DFT results

## tetragonal CdLiNaSiTe4 (space group I-4, No. 82)
HSE06+D3 results
formation energy: -0.57 eV/atom

## monoclinic As3InO9 (space group P2_1/c, No. 14)
HSEsol results
theoretical least direct gap: 4.98 eV
theoretical band gap with spin-orbit coupling: 4.84 eV
density: 3.76 g/cm³
energy above competing phases: 42 meV/atom

## orthorhombic intermetallic RhIrPt (space group Cmcm, No. 63)
DFT (r2SCAN) results
shear modulus: 146 GPa
Young's modulus: 377 GPa

## rhombohedral InMgSi2Te6 (space group R3, No. 146)
RPBE results
remark: on (0001)
potential of zero charge in RPBE: 0.61 V
double layer's capacitance in RPBE: 12.9 μF/cm²

## tetragonal lutetium zirconium oxide (Lu2Zr5O13) (space group I-4m2, No. 119)
r2SCAN+rVV10 results
formation energy: -3.76 eV/atom

## monoclinic Al7As16Ga7PbZn(22-1) (space group C2, No. 5)
DFT (r2SCAN) results
surface energy: 0.76 J/m2

## orthorhombic PtSi
DFT (r2SCAN) results
net magnetic moment: 0.00 μB/atom

## tetragonal Cl2La2N2OSi (space group I-4, No. 82)
DFT (r2SCAN) results
net magnetic moment: 0.00 μB/atom

## monoclinic Cl2Cs2HfI4 (space group C2/m, No. 12)
r2SCAN+rVV10 results
density: 4.79 g/cm³
energy above competing phases: 11 meV/atom
cohesive energy: 3.62 eV/atom

## orthorhombic nickel silicide (Ni3Si2) (space group Pnma, No. 62)
DFT (r2SCAN) results
bulk modulus: 200 GPa

## InNbMoO7 (space group P21/m)
r2SCAN+rVV10 results
theoretical least direct gap: 1.90 eV

## monoclinic zinc tantalum oxide (Zn2Ta2O7) (space group C2/c, No. 15)
r2SCANh results
theoretical least direct gap: 4.50 eV
density: 7.29 g/cm³

## Hf2O3(OH)2 (space group P21/c)
DFT (r2SCAN) results
density: 8.31 g/cm³
cohesive energy: 6.35 eV/atom

## antiperovskite CdNNi3(100)
DFT (r2SCAN) results
adsorption energy of H by r2SCAN: -0.48 eV

## triclinic titanium ruthenium germanide (Ti8Ru13Ge7) (space group P1, No. 1)
DFT (r2SCAN) results
net magnetic moment: 0.00 μB/atom

## Sc2RhIn (space group Fm-3m), neutral In vacancy, In-rich
DFT (r2SCAN) results
formation energy: 0.84 eV

## CsSn7Se12S2 (space group P-3)
r2SCAN+rVV10 results
net magnetic moment: 0.00 μB/atom

## rhombohedral tin arsenide (SnAs3) (space group R-3m, No. 166)
DFT (r2SCAN) results
net magnetic moment: 0.00 μB/atom

## La6Cu5Sb8 (space group I-4), elements: metals
DFT (PBEsol) results
energy of the cheapest swap of two unlike atoms: 2.44 eV

## Bi2Mo5O18 (space group C2)
r2SCAN+rVV10 results
formation energy: -1.92 eV/atom

## Mg8Ni15RhO24 (space group Cmm2)
r2SCAN+U results
formation energy: -1.80 eV/atom

## tetragonal CoO3PScSr2 (space group P4/nmm, No. 129), neutral vacancy on the O sublattice (V(O))
DFT (r2SCAN) results
change of the net moment by a vacancy: 1.26 μB

## Zr36Ni11N12Po (space group Pmm2), compare: mixture
DFT-LDA results
volume in LDA: 15.60 Å³ per atom
formation energy in LDA: -1.112 eV per atom

## tetragonal potassium calcium antimonide (KCa5Sb3) (space group P4/nmm, No. 129)
r2SCAN+rVV10 results
density: 3.36 g/cm³
energy above competing phases: 96 meV/atom
cohesive energy: 3.23 eV/atom